Simulation summary

4H-SiC (P63mc), F on C's site next to interstitial N, 4H polytype, charge +1, spin 1/2, on the hexagonal site of C, about Cs symmetry, nucleus: F with 1 Si at 1.62 Å, part of the defect, 1.96 Å from the atom with the most spin
functional: HSE06
remark: a lower, rearranged state exists
Voronoi spin population of the atom: 0.085 electrons
s contribution to the site's PAW-sphere spin magnetisation: 0.006 electrons
net p-electron spin within the atom's projector augmented-wave sphere: 0.074 electrons

O interstitial in amorphous In-Ga-O (In:Ga = 1:2), peroxo species when q = 0, r(O–Ga) = 1.90, 2.05 Å and, for the partner atom, r(O′–Ga) = 1.97, 2.01 Å
functional: r²SCAN
remark: a learned potential made the glass; not checked against measurements, and a related check on crystals missed; the RPA puts such levels lower in energy; one site in one model; includes a lasting rearrangement of the glass
transition level (0/2-) below E_c: 1.13 eV

amorphous Ga-Zn oxide (Ga:Zn = 1:5), Zn atom (bonded to 4 O at 1.90 to 2.10 Å), defect-free, quenched sample 1
functional: LAK on r2SCAN geometries
remark: such values missed their lab check; a learned potential made the glass
zinc-67 quadrupolar coupling C_Q: 38.5 MHz

layer of adsorbed SiH3 on Si-terminated ZrSi2(021) (lattice parameters c < a < b), supercell area of 0.92 nm²
functional: rev-vdW-DF2
remark: not checked against measurements
average formation energy per adsorbed species at 7.6 per square nanometre, relative to SiH4 and H2 in the gas phase: -0.47 eV

amorphous HfO2 with 6.7×10¹⁴ OH/cm², ZrCl4 adsorbed, 1.19 nm² periodic slab, gas held at 10 Pa
functional: transition-state theory on optB88-vdW//r2SCAN+rVV10
remark: not checked against measurements; includes a surface proton's move; one patch of a glass that a learned potential made
log10 of the equilibrium fractional coverage of the molecular (non-dissociated) precursor state at 250 °C, ignoring its reactions: 0.0

interfacial Cl in the coincidence cell of Cu(111) on Ta-terminated trigonal Ta2N(0001), Γ = 1/0.72 atoms/nm², 13:9 interface supercell, twisted by 13.9°, Ta2N lattice strained -1.2% and -1.2%
functional: r²SCAN
remark: this method missed its lab check; an idealized interface, with no sites tried inside the Ta2N; the conductor would break within itself first
change in ideal work of separation per segregant atom, Rice-Wang thermodynamic model, segregant on the Ta2N fracture surface (negative if embrittling): -4.81 eV
ΔW_sep/A, solute on the Ta2N fracture surface: -1.07 J/m^2

Al(CH2CHCH2)(N(CH3)2) surface species on Al/Rh-terminated RhAl(110)
functional: rev-vdW-DF2
d(Al–N) in the adsorbate: 1.94 Å
d(C–N) in the adsorbate: 1.48 Å

amorphous SiO2 with 4.1×10¹⁴ OH/cm², reaction [C2H2N3]* + MoO2Cl2 → Cl* + [C2H2N3]MoO2Cl at a full inhibitor layer of 1,2,4-triazole (bound by triazole + OH* → C2H2N3* + H2O; 3.4 per nm²), surface cell area 1.45 nm²
functional: ωB97M-V//r2SCAN+rVV10
remark: not checked against measurements; from a constrained structure, not a true saddle; one patch of a glass that a learned potential made; the slab has a lower form
apparent barrier (transition state vs. separated reactants): 0.68 eV
activation barrier relative to the adsorbed state: 1.74 eV

isolated neutral Nb–Os diatomic system, lowest potential curve found, separated-atom asymptote set to zero
functional: scalar-relativistic MP2
remark: not checked against measurements; lacks spin-orbit coupling, which matters here; far from CCSD(T), as second order isn't enough
interaction energy at a separation of 1.4 Å: 19.44 eV
interaction energy at a separation of 1.5 Å: 6.277 eV
interaction energy at a separation of 1.6 Å: -1.804 eV
interaction energy at a separation of 2 Å: -7.006 eV

amorphous In-Ga-Zn-O (In:Ga:Zn = 2:2:1), Zn atom (bonded to 5 O; 2.50 Å from the defect) at interstitial H (charge +1; as a hydroxyl; nearest metals Ga at 2.3 Å, Ga at 2.3 Å, Zn at 2.4 Å, Zn at 2.5 Å and In at 2.6 Å)
functional: r²SCAN
remark: not checked against measurements; a learned potential made the glass; includes a lasting rearrangement of the glass; without the cell's charged background, about 0.2 eV higher per unit of positive charge; with the core hole its sign may differ
initial-state Zn 1s binding energy relative to the average for zinc in the defect-free film: -0.08 eV
defect-induced initial-state shift in the Zn 1s binding energy of the same atom: -0.09 eV

A-La2O3, Sb dopant on a La site (Sb_La), charge-state-specific ground-state geometry
functional: HSE06
remark: not checked against measurements
defect relaxation volume in charge state -2 at E_F = E_VBM: 20.2 Å³
relaxation volume ΔV_rel of the -2 charge state, Fermi energy at the conduction band edge: 18.5 Å³
∂E^f/∂ε_biax, (001) plane, tensile ε > 0, q = -2, E_F = VBM: -261 meV/%
strain derivative of the defect formation energy for uniaxial stress along [100] (tensile strain positive), charge state -2, E_F at the VBM, minimum over defect orientations: -100 meV/%
maximum strain derivative of the defect formation energy over orientations, uniaxial tension along [100], charge state -2, Fermi level at the VBM: -11 meV/%

dimerized Si(100) slab (2×1 reconstruction, one terminal H per dimer atom), band of the C-C stretch of CH3 bonded to C (mixed with the rock of CH3 bonded to N; rock of CH3 bonded to C; one mode per cell) at the reacting site after the step Si-H* + Hf(NEtMe)4 → Si-NEtMe* + HfH(NEtMe)3, 1.2 nm² surface cell
functional: rev-vdW-DF2
remark: not checked against measurements; the product may have lower forms
IR intensity per cell with the field normal to the surface: 13 km/mol

Ru–ring bond cleavage in adsorbed Ru(cyclo[CH2CHCHCHCHCH]) on Ru(0001), giving Ru* and cyclo[CH2CHCHCHCHCH]*
functional: RPBE//rev-vdW-DF2
remark: the path may rise further; only an estimate, as no saddle converged
activation energy (E_a) relative to the adsorbed reactant state: 0.95 eV

F on O's site in amorphous In-Ga-Zn oxide (In:Ga:Zn = 2:1:2), charge -1, as a fluoride ion, with two electrons trapped near it, with F bonded to Ga at 1.93 Å, Zn at 2.19 Å, Zn at 2.28 Å
functional: r²SCAN
remark: a learned potential made the glass; in a larger cell the conduction band may take its electrons
wavenumber of the highest harmonic normal mode of the defect in a frozen host: 397 cm^-1
QTAIM charge of that F atom: -0.81 e

CH3C/C54-TiSi2(131) (Si/Ti-terminated, axis convention a < b < c)
functional: rev-vdW-DF2
q_ads (Bader): -1.45 e
Δφ on adsorption at 1.11 nm² per adsorbate: -0.21 eV
highest harmonic wavenumber of the adsorbate: 2988 cm^-1

gaseous MgCl(OEt)⁺, doublet, cation of: chloro(ethoxo)magnesium
functional: ωB97X-D3(BJ)
stockholder (Hirshfeld) charge on Mg: 0.91 e
stockholder (Hirshfeld) charge on Cl: -0.28 e
Hirshfeld charge on the ethoxy ligand: 0.38 e
Hirshfeld spin population on the Mg atom: 0.02
Hirshfeld spin population on the Cl atom: 0.00
Hirshfeld spin on the OEt group: 0.98

ZrO2 (P42/nmc), interstitial Cu
functional: HSE06
remark: a lower state may be missing; less sure for a partly filled d or f shell; the host's gap may be too narrow; this method missed its lab check
triple donor level (3+/2+) above E_v: 1.16 eV
triple donor level (3+/2+) below E_c: 4.58 eV
double donor level (2+/+) above E_v: 2.39 eV
double donor level (2+/+) below E_c: 3.35 eV
transition level (+/-) above E_v: 5.15 eV
transition level (+/-) below E_c: 0.59 eV

rock salt ZrN, pair made of a S dopant on a N site and a vacant N site (S_N–Vac_N), minimum-energy geometry along the jump path
functional: RPBE
remark: a rival form or path lies close; not checked against measurements
algebraically smallest eigenvalue of P_ij, the elastic dipole tensor (positive if the crystal expands): 16.8 eV
P_2, elastic dipole tensor eigenvalue with P_1 ≤ P_2 ≤ P_3 (positive for expansion): 17.5 eV
P_1 (elastic dipole principal values ordered P_1 ≥ P_2 ≥ P_3, positive for dilatation of the crystal): 18.8 eV

Ge (Fd-3m), Ge knock-on, one simulation of a primary knock-on atom with 4 bonds to germanium, 0 K cell of 144 atoms, launched with 11.9 eV roughly 3° off [111] and 3° from head-on toward a bonded neighbor, launch line passing 0.1 Å from the germanium atom 2.5 Å ahead
functional: r²SCAN
remark: not checked against measurements
stored defect energy after relaxation: 6.00 eV

gas-phase dissociative ionization e⁻ + dioxane → C4H7O2⁺ (SMILES [CH]1COCCO1) + H + 2 e⁻, parent molecule: 1,4-dioxane
functional: PBE0-D3(BJ)//ωB97X-D3(BJ)
E_th (thermochemical, 0 K): 10.38 eV

amorphous In-Ga-Zn-O (In:Ga:Zn = 4:2:3), In atom (neighbours O at 2.10, 2.27, 2.35 and 2.48 Å; nearest metal Zn at 3.13 Å; 1.5 Å from the defect) with the most spin in its sphere at an O vacancy (charge +1; the missing O was bonded to 1 In, 1 Ga and 1 Zn; nearest metals In at 1.5 Å, Zn at 2.1 Å, Zn at 2.8 Å, Ga at 3.2 Å and Ga at 3.4 Å)
functional: r²SCAN
remark: a learned potential made the glass; this form is never the stable one in HSE06
atomic s spin population ρ_s in the PAW sphere: 0.177 electrons
α minus β p-electron population in the atom's PAW sphere: 0.068 electrons
spin-up minus spin-down d occupation in the atom's PAW sphere: -0.002 electrons

Sr-doped polar orthorhombic HfO2 (Pca2₁) with Sr on 6.25% of cation sites and charge-compensating vacancies on 3.12% of O sites, (111) film, 0% biaxial strain, one Hf30Sr2O62 SQS
functional: LDA
remark: not checked against measurements
average low-frequency dielectric constant at constant strain: 21.2
static dielectric constant normal to the film at fixed strain: 22.0
direction-averaged optical permittivity: 5.04
ε_11^S (static, a = long axis): 19.4
static dielectric tensor component ε_22 at constant strain: 22.1
static dielectric constant parallel to the polarization axis c at constant strain: 22.1

gas-phase dissociative electron attachment e⁻ + AuCl(CNMe) → Au(CNMe) + Cl⁻, CNMe: methyl isocyanide
functional: B2GP-PLYP-D3(BJ)//ωB97X-D3(BJ)
remark: not checked against measurements
E_th (thermochemical, 0 K): 1.28 eV

bare Pnma-NiSi(010) (shortest cell edge along b), reacted HI (split into I (on Si) and H (on Si)), coverage = 0.89/nm2
functional: r2SCAN on r2SCAN+rVV10 geometries
remark: the thin slab distorts; the surface is metastable, as it has a lower form; other products may be lower
work function Φ of the adsorbate/substrate system: 4.90 eV